When the N_O defect in a-Ga-Zn-O (Ga/Zn = 1/2) (at the oxygen site with four zinc nearest neighbours at 1.90, 1.92, 1.95 and 2.04 Å prior to defect formation) is calculated with DD-PBE0 (remark: a learned potential made the glass; not checked against measurements, and a related check on crystals missed; a single hole may be bound too weakly; one site in one model), the effective correlation energy U is 0.39 eV.
We ran r2SCAN+rVV10 on the antipolar Pbca phase of Hf0.5Zr0.5O2 (ε_xx = ε_yy = -2% referred to the polar phase's (001) plane, this phase's own lowest-energy orientation, one SQS realization, Hf16Zr16O64) and found that its mean Bader charge of Hf is 2.73 e, its mean Bader charge of Zr is 2.69 e and its mean Bader charge of O is -1.35 e.
When a free-standing (0001) nanofilm (thickness 1.07 nm) of Ru in P63/mmc, #194 (5 layers of atoms, upper face decorated with ordered nitrogen adatoms (7.9 nm⁻²), J ∥ [11-20], T = 300 K) is calculated with PBEsol on rescaled r2SCAN geometries (remark: not checked against measurements), the ballistic conductance per width is 17.3 G₀/nm, the ballistic conductance per cross-sectional area is 1.26 ×10¹⁵ S/m², the ratio to the bulk's ballistic conductance per area is 0.857, the ratio to the bulk's conductivity (at the same constant relaxation time) is 0.574 and the ratio to the clean film's ballistic conductance (along the same crystal direction) is 0.697.
When cyclo[CH2CH2CH2CH2CH2]* → cyclo[CH2CH2CH2CH2CH]* + H* on the Si-terminated (111) surface of NiSi2 is calculated with r2SCAN+rVV10//rev-vdW-DF2 (remark: not checked against measurements), the reaction energy (each species adsorbed separately) is -0.66 eV.
When Pca2₁ ZrO2 with 3.12% Ca on cation sites, compensated by vacancies on 1.56% of O sites ((001) film, +3% biaxial strain, Zr31CaO63 SQS cell, homogeneous polarization switching via the tetragonal phase) is calculated with LDA (remark: not checked against measurements; the tetragonal structure is no minimum here, so the path may pass by others), the energy of the reversed state relative to the start, with the dopants left in place is 8.3 meV per formula unit and the spontaneous polarization (half the charge switched along c) is 42.1 μC/cm².
We ran PBEsol + defect scattering theory on Si_Hf in HfSi2 in Cmcm, #63 (remark: not checked against measurements) and found that its residual resistivity in the dilute limit (averaged over directions) is 17.5 μΩ cm per at.%.
When an Al atom (bonded to H and 2 C, and to O of the surface) of intact adsorbed AlHMe2 on (101)-oriented α-cristobalite SiO2 with a single-silanol surface concentration of 4.9 × 10¹⁴ cm⁻² (coverage 0.61 × 10¹⁴ cm⁻²) is calculated with HSE06 ΔSCF on r2SCAN+rVV10 geometries (remark: its lab check passed, but had no case like this; its calibration, in a metal, may not carry over), the core-level Al 2p3/2 binding energy (from the vacuum level of the adsorbate-free surface, calibrated to one measured line) is 78.63 eV.
We ran ωB97M-V//ωB97X-D3(BJ) on YCl3(C2H4)⁻(g) → YCl2(C2H4)(g) + Cl⁻(g) (remark: not checked against measurements) and found that its dissociation energy at 0 K is 3.09 eV.
When an In atom (bonded to 5 O; 3.89 Å from the defect) at an O vacancy (charge 0; the missing O was bonded to 1 In, 1 Ga and 2 Zn; nearest metals Ga at 1.6 Å, In at 1.7 Å, Zn at 2.4 Å, Zn at 2.5 Å and Zn at 3.5 Å) in non-crystalline In–Ga–Zn oxide with [In]:[Ga]:[Zn] = 4:1:1 is calculated with LAK on r2SCAN geometries (remark: such values missed their lab check, which had only other elements; a learned potential made the glass; the sign means little, as η is near 1), the quadrupole coupling C_Q of ¹¹⁵In is -233 MHz.
We ran scalar-relativistic r2SCAN on the Ta + Ta system (two neutral atoms in free space) (lowest electronic state found, interaction energy divided by the bare nuclear Coulomb repulsion) (remark: not checked against measurements; lacks spin-orbit coupling, which matters here) and found that its screening function (1.1 Å apart) is 0.00217, its screening function (1.2 Å apart) is 0.00141, its screening function (1.3 Å apart) is 0.000899, its screening function (1.4 Å apart) is 0.000553, its screening function (1.5 Å apart) is 0.000321 and its screening function (1.6 Å apart) is 0.000163.
We ran r2SCAN on oxygen interstitial close to the amorphous Al2O3/amorphous InGaZn4O7 interface (2.5 Å into the amorphous InGaZn4O7 from interface 2, bonded to 3 In at charge 0, bonded to 3 In at charge -2, Fermi level at the VBM of amorphous InGaZn4O7, against O2 molecules) (remark: one site in one model; the defect moves or rebonds away from this site; not checked against measurements) and found that its formation energy (charge 0) is 0.72 eV.
When the reaction C4H4N* + H2O → pyrrole + OH* at a full inhibitor layer of pyrrole (bound by pyrrole → C4H4N* + ½ H2; 4.0 per nm²) on clean copper (111) surface (1.48 nm² supercell) is calculated with RPBE//r2SCAN+rVV10 (remark: r2SCAN+rVV10 missed its lab check on layers' densities and losses; includes a rearrangement of the surface), the activation barrier (from the adsorbed state) is 0.12 eV.